hexagonal DyCu4Al (P-6m2), H_i center by r²SCAN (remark: 4f moments left out) -> E_b of one added H atom 0.29 eV, relaxation volume of one H interstitial 1.9 Å3, change in total magnetic moment of the cell on adding one H atom 0.00 μB
HfNb2C2 (Immm), interstitial H by r²SCAN -> E_b of one added H atom 0.56 eV, relaxation volume of one H interstitial -0.7 Å3, change in total magnetic moment of the cell on adding one H atom 0.00 μB